Simulation summary

indium on the aluminum site near the interface of a-Al<sub>2</sub>O<sub>3</sub> on a-In<sub>3</sub>GaZn<sub>2</sub>O<sub>8</sub>, site in the amorphous Al<sub>2</sub>O<sub>3</sub> film, 2.0 Å off interface 2, CN = 4 (O); r²SCAN (remark: one site in one model; shallow levels aren't counted); thermodynamically stable charge state for all Fermi levels in the gap of amorphous In<sub>3</sub>GaZn<sub>2</sub>O<sub>8</sub>: 0.00 e
carbon on the oxygen site near the interface of a-HfO<sub>2</sub> on a-In<sub>3</sub>GaZn<sub>2</sub>O<sub>8</sub>, d<sub>int</sub> = 2.5 Å (in a-In<sub>3</sub>GaZn<sub>2</sub>O<sub>8</sub>, from interface #1); r²SCAN (remark: one site in one model; shallow levels aren't counted; includes a wider rearrangement of the stack; its depth differs with its charge); thermodynamically stable charge state for all Fermi levels in the gap of amorphous In<sub>3</sub>GaZn<sub>2</sub>O<sub>8</sub>: 6 e